[HSE06] ordered Cd0.5Hg0.5S, (100)-oriented slab, ~10 Å slab cut parallel to {110} of the cubic parent structure, with Se occupying the outermost S sites: ionization potential = 6.01 eV
[HSE12s] Cs2H2S4Th [P-1], (110) surface plane, d_slab = 6.5 Å: ionization potential = 5.30 eV
[GAM] Bi2SSe2, neutral Se monovacancy (3-fold site) in a sheet, 35-atom host supercell (remark: doubtful): ionization potential = 5.70 eV
[r²SCAN+rVV10] AlCaHSi [P3m1], (11-20) surface plane, d_slab = 10.3 Å: ionization potential = 4.42 eV
[HISS] CdO, (101) film, about 10 Å thick, with Zn for the outermost Cd: ionization potential = 7.14 eV
[HSE06] BiGaO3 [P21/c], (001) surface plane, d_slab = 15.1 Å: ionization potential = 6.40 eV
[AM05] AgAlO2 [P63/mmc], (10-10) surface, 12.5 Å film: ionization potential = 5.25 eV
[LDA] W2SnS4Se2, neutral W vacancy (next to 3 S and 3 Se) in a sheet, 27-atom cell (remark: doubtful): ionization potential = 5.63 eV